tetragonal Y$_{2}$Sc$_{5}$AlN$_{8}$ (P4/mmm) by PET-MAD-S 1.6 (machine-learned potential) => lowest zone-center optical phonon frequency (negative if imaginary) -256.5 cm⁻¹
rhombohedral In$_{5}$P$_{2}$As$_{2}$Sb (R3m) by GFN1-xTB (tight binding) (remark: without LO-TO splitting) => highest phonon wavenumber at q = 0 (without LO–TO splitting) 335 cm⁻¹
tetragonal Ga$_{4}$NP$_{3}$ (P$\bar{4}$m2), +2.25% [100]/[001] shear strain by PBE0@PBE => theoretical minimum direct band gap 1.905 eV
trigonal Cd$_{3}$HgZn$_{2}$Te$_{6}$ (P3m1) by DFT (LDA) (remark: doubtful: it includes the strain energy of another functional's geometry) => formation energy -0.27 eV per atom